[HSE06 + SOC] NaCN phase III, mobile electrons: Seebeck coefficient α for a doping density of 1e+18/cm³ at 900 K = -832 μV K⁻¹, Seebeck coefficient α for a doping density of 1e+19/cm³ at 900 K = -634 μV K⁻¹, Seebeck coefficient α for a doping density of 1e+20/cm³ at 900 K = -435 μV K⁻¹, Seebeck coefficient α for a doping density of 1e+21/cm³ at 900 K = -237 μV K⁻¹
[HSE06 + SOC] BaV2O6 (C222), electrons: Seebeck coefficient α for a doping density of 1e+18/cm³ at 900 K = -780 μV K⁻¹, Seebeck coefficient α for a doping density of 1e+19/cm³ at 900 K = -582 μV K⁻¹, Seebeck coefficient α for a doping density of 1e+20/cm³ at 900 K = -383 μV K⁻¹, Seebeck coefficient α for a doping density of 1e+21/cm³ at 900 K = -182 μV K⁻¹
[r2SCAN + SOC] Na3SbO4 (P2/c), electrons: Seebeck coefficient α for a doping density of 1e+18/cm³ at 900 K = -522 μV K⁻¹, Seebeck coefficient α for a doping density of 1e+19/cm³ at 900 K = -326 μV K⁻¹, Seebeck coefficient α for a doping density of 1e+20/cm³ at 900 K = -147 μV K⁻¹
[HSE06 + SOC] ZrS3 (zirconium sulfide) (Cmcm, orthorhombic), hole-type charge carriers: Seebeck coefficient α for a doping density of 1e+18/cm³ at 900 K = 765 μV K⁻¹, Seebeck coefficient α for a doping density of 1e+19/cm³ at 900 K = 567 μV K⁻¹, Seebeck coefficient α for a doping density of 1e+20/cm³ at 900 K = 371 μV K⁻¹, Seebeck coefficient α for a doping density of 1e+21/cm³ at 900 K = 187 μV K⁻¹
[HSE06 + SOC] layered perovskite RbLaNb2O7 (Imma, orthorhombic), mobile electrons: Seebeck coefficient α for a doping density of 1e+18/cm³ at 900 K = -640 μV K⁻¹, Seebeck coefficient α for a doping density of 1e+19/cm³ at 900 K = -442 μV K⁻¹, Seebeck coefficient α for a doping density of 1e+20/cm³ at 900 K = -244 μV K⁻¹, Seebeck coefficient α for a doping density of 1e+21/cm³ at 900 K = -64 μV K⁻¹
[HSE06 + SOC] anorpiment (As2S3), hole-type charge carriers: Seebeck coefficient α for a doping density of 1e+18/cm³ at 900 K = 667 μV K⁻¹, Seebeck coefficient α for a doping density of 1e+19/cm³ at 900 K = 469 μV K⁻¹, Seebeck coefficient α for a doping density of 1e+20/cm³ at 900 K = 274 μV K⁻¹, Seebeck coefficient α for a doping density of 1e+21/cm³ at 900 K = 100 μV K⁻¹
[r2SCAN + SOC] ottemannite Sn2S3, mobile electrons (remark: The undoped crystal's own electrons and holes change the coefficient by 10 μV/K or more up to 10¹⁹ per cm³ at 900 K, and the second set's often at heavier doping and lower temperature too. Those values hang on the gap, and on giving electrons and holes the same relaxation time. r2SCAN usually makes a gap too narrow. HSE06 gives these bands a gap of 1.24 eV): Seebeck coefficient α for a doping density of 1e+18/cm³ at 900 K = -285 μV K⁻¹, Seebeck coefficient α for a doping density of 1e+19/cm³ at 900 K = -491 μV K⁻¹, Seebeck coefficient α for a doping density of 1e+20/cm³ at 900 K = -316 μV K⁻¹, Seebeck coefficient α for a doping density of 1e+21/cm³ at 900 K = -119 μV K⁻¹
[r2SCAN + SOC] Ti(PO4)F (C2/c), holes: Seebeck coefficient α for a doping density of 1e+18/cm³ at 900 K = 856 μV K⁻¹, Seebeck coefficient α for a doping density of 1e+19/cm³ at 900 K = 658 μV K⁻¹, Seebeck coefficient α for a doping density of 1e+20/cm³ at 900 K = 460 μV K⁻¹, Seebeck coefficient α for a doping density of 1e+21/cm³ at 900 K = 262 μV K⁻¹
[r2SCAN + SOC] TlCuPS3 (P21/c, monoclinic), mobile electrons: Seebeck coefficient α for a doping density of 1e+18/cm³ at 900 K = -628 μV K⁻¹, Seebeck coefficient α for a doping density of 1e+19/cm³ at 900 K = -432 μV K⁻¹, Seebeck coefficient α for a doping density of 1e+20/cm³ at 900 K = -246 μV K⁻¹, Seebeck coefficient α for a doping density of 1e+21/cm³ at 900 K = -95 μV K⁻¹
[r2SCAN + SOC] LiReO2F4 (P-421m, tetragonal), hole-type charge carriers (remark: The holes are so heavy that they may hop rather than move in bands, which the calculation assumes): Seebeck coefficient α for a doping density of 1e+18/cm³ at 900 K = 863 μV K⁻¹, Seebeck coefficient α for a doping density of 1e+19/cm³ at 900 K = 664 μV K⁻¹, Seebeck coefficient α for a doping density of 1e+20/cm³ at 900 K = 466 μV K⁻¹, Seebeck coefficient α for a doping density of 1e+21/cm³ at 900 K = 264 μV K⁻¹
[r2SCAN + SOC] ordered Mg0.25Hg0.75Te (I-42m, tetragonal), mobile electrons (remark: The undoped crystal's own electrons and holes change the coefficient by 10 μV/K or more up to 10¹⁸ per cm³ at 600 K and up to 10¹⁸ at 900 K, and the second set's often at heavier doping and lower temperature too. Those values hang on the gap, and on giving electrons and holes the same relaxation time. r2SCAN usually makes a gap too narrow. HSE06 gives these bands a gap of 0.54 eV): Seebeck coefficient α for a doping density of 1e+18/cm³ at 900 K = -117 μV K⁻¹, Seebeck coefficient α for a doping density of 1e+19/cm³ at 900 K = -118 μV K⁻¹
[r2SCAN + SOC] Rb2Pd(NO2)2Cl2 (Cmce, orthorhombic), mobile electrons: Seebeck coefficient α for a doping density of 1e+18/cm³ at 900 K = -802 μV K⁻¹, Seebeck coefficient α for a doping density of 1e+19/cm³ at 900 K = -604 μV K⁻¹, Seebeck coefficient α for a doping density of 1e+20/cm³ at 900 K = -405 μV K⁻¹, Seebeck coefficient α for a doping density of 1e+21/cm³ at 900 K = -206 μV K⁻¹
[HSE06 + SOC] La3ZnAlS7 (lanthanum zinc aluminum sulfide) (P63, hexagonal), mobile electrons: Seebeck coefficient α for a doping density of 1e+18/cm³ at 900 K = -692 μV K⁻¹, Seebeck coefficient α for a doping density of 1e+19/cm³ at 900 K = -493 μV K⁻¹, Seebeck coefficient α for a doping density of 1e+20/cm³ at 900 K = -296 μV K⁻¹, Seebeck coefficient α for a doping density of 1e+21/cm³ at 900 K = -109 μV K⁻¹
[r2SCAN + SOC] La3PtGa5O14 (lanthanum platinum gallium oxide) (P321, trigonal), hole-type charge carriers (remark: The holes are so heavy that they may hop rather than move in bands, which the calculation assumes): Seebeck coefficient α for a doping density of 1e+18/cm³ at 900 K = 765 μV K⁻¹, Seebeck coefficient α for a doping density of 1e+19/cm³ at 900 K = 567 μV K⁻¹, Seebeck coefficient α for a doping density of 1e+20/cm³ at 900 K = 367 μV K⁻¹, Seebeck coefficient α for a doping density of 1e+21/cm³ at 900 K = 160 μV K⁻¹
[r2SCAN + SOC] K2CuP (potassium copper phosphide) (Cmcm, orthorhombic), mobile electrons: Seebeck coefficient α for a doping density of 1e+18/cm³ at 900 K = -560 μV K⁻¹, Seebeck coefficient α for a doping density of 1e+19/cm³ at 900 K = -365 μV K⁻¹, Seebeck coefficient α for a doping density of 1e+20/cm³ at 900 K = -185 μV K⁻¹, Seebeck coefficient α for a doping density of 1e+21/cm³ at 900 K = -81 μV K⁻¹
[r2SCAN + SOC] SrB4O7 (Pmn21), holes (remark: The holes are so heavy that they may hop rather than move in bands, which the calculation assumes): Seebeck coefficient α for a doping density of 1e+18/cm³ at 900 K = 850 μV K⁻¹, Seebeck coefficient α for a doping density of 1e+19/cm³ at 900 K = 652 μV K⁻¹, Seebeck coefficient α for a doping density of 1e+20/cm³ at 900 K = 453 μV K⁻¹, Seebeck coefficient α for a doping density of 1e+21/cm³ at 900 K = 255 μV K⁻¹
[HSE06 + SOC] KScF4 (potassium scandium fluoride) (C2/m, monoclinic), mobile electrons: Seebeck coefficient α for a doping density of 1e+18/cm³ at 900 K = -731 μV K⁻¹, Seebeck coefficient α for a doping density of 1e+19/cm³ at 900 K = -532 μV K⁻¹, Seebeck coefficient α for a doping density of 1e+20/cm³ at 900 K = -334 μV K⁻¹, Seebeck coefficient α for a doping density of 1e+21/cm³ at 900 K = -138 μV K⁻¹
[HSE06 + SOC] ZrPdSi (zirconium palladium silicide) (Pnma, orthorhombic), hole-type charge carriers: Seebeck coefficient α for a doping density of 1e+18/cm³ at 900 K = -12 μV K⁻¹, Seebeck coefficient α for a doping density of 1e+19/cm³ at 900 K = -10 μV K⁻¹, Seebeck coefficient α for a doping density of 1e+20/cm³ at 900 K = 1 μV K⁻¹, Seebeck coefficient α for a doping density of 1e+21/cm³ at 900 K = 65 μV K⁻¹
[r2SCAN + SOC] InAlO3 (indium aluminum oxide) (R-3, rhombohedral), mobile electrons: Seebeck coefficient α for a doping density of 1e+18/cm³ at 900 K = -486 μV K⁻¹, Seebeck coefficient α for a doping density of 1e+19/cm³ at 900 K = -291 μV K⁻¹, Seebeck coefficient α for a doping density of 1e+20/cm³ at 900 K = -121 μV K⁻¹
[HSE06 + SOC] spinel Zr3N4, mobile electrons: Seebeck coefficient α for a doping density of 1e+18/cm³ at 900 K = -571 μV K⁻¹, Seebeck coefficient α for a doping density of 1e+19/cm³ at 900 K = -374 μV K⁻¹, Seebeck coefficient α for a doping density of 1e+20/cm³ at 900 K = -188 μV K⁻¹
[r2SCAN + SOC] SrGa2O4 (strontium gallium oxide) (P21/c, monoclinic), mobile electrons: Seebeck coefficient α for a doping density of 1e+18/cm³ at 900 K = -512 μV K⁻¹, Seebeck coefficient α for a doping density of 1e+19/cm³ at 900 K = -316 μV K⁻¹, Seebeck coefficient α for a doping density of 1e+20/cm³ at 900 K = -140 μV K⁻¹
[r2SCAN + SOC] SnSe3 (tin selenide) (P21/m, monoclinic), mobile electrons (remark: The undoped crystal's own electrons and holes change the coefficient by 10 μV/K or more up to 10²¹ per cm³ at 300 K, up to 10²¹ at 600 K and up to 10²¹ at 900 K, and the second set's often at heavier doping and lower temperature too. Those values, of which some even have their sign reversed, hang on the overlap, and on giving electrons and holes the same relaxation time. r2SCAN can close a real gap. HSE06 gives these bands no gap): Seebeck coefficient α for a doping density of 1e+18/cm³ at 900 K = 18 μV K⁻¹, Seebeck coefficient α for a doping density of 1e+19/cm³ at 900 K = 17 μV K⁻¹, Seebeck coefficient α for a doping density of 1e+20/cm³ at 900 K = 12 μV K⁻¹, Seebeck coefficient α for a doping density of 1e+21/cm³ at 900 K = -39 μV K⁻¹
[HSE06 + SOC] Sr2WO5 (strontium tungsten oxide) (C2/c, monoclinic), mobile electrons: Seebeck coefficient α for a doping density of 1e+18/cm³ at 900 K = -702 μV K⁻¹, Seebeck coefficient α for a doping density of 1e+19/cm³ at 900 K = -504 μV K⁻¹, Seebeck coefficient α for a doping density of 1e+20/cm³ at 900 K = -312 μV K⁻¹, Seebeck coefficient α for a doping density of 1e+21/cm³ at 900 K = -148 μV K⁻¹
[HSE06 + SOC] ZnO (zinc oxide) (R3m, rhombohedral), hole-type charge carriers: Seebeck coefficient α for a doping density of 1e+18/cm³ at 900 K = 797 μV K⁻¹, Seebeck coefficient α for a doping density of 1e+19/cm³ at 900 K = 599 μV K⁻¹, Seebeck coefficient α for a doping density of 1e+20/cm³ at 900 K = 402 μV K⁻¹, Seebeck coefficient α for a doping density of 1e+21/cm³ at 900 K = 211 μV K⁻¹